Calculated properties

With B2GP-PLYP-D3(BJ)//ωB97X-D3(BJ), we obtain for the gas-phase dissociation AlH2(NEt2) → AlH(NEt2) + H (remark: not checked against measurements) a bond dissociation energy (BDE) at 0 K of 3.57 eV.
Calculations on the dissociation of SiBr2I into SiBr2 and I in the gas phase with PBE0-D3(BJ)//ωB97X-D3(BJ) (remark: not checked against measurements) yield a bond dissociation energy (BDE) at 0 K of 1.66 eV.
With PBE0-D3(BJ)//ωB97X-D3(BJ), we obtain for bond scission in a free Si(CF3)4 molecule to form Si(CF3)3 and CF3 (remark: not checked against measurements) a bond dissociation energy (BDE) at 0 K of 3.31 eV.
With PBE0-D3(BJ)//ωB97X-D3(BJ), we obtain for the gas-phase dissociation BHMeCl → BHCl + CH3 (remark: not checked against measurements) a bond dissociation energy (BDE) at 0 K of 4.41 eV.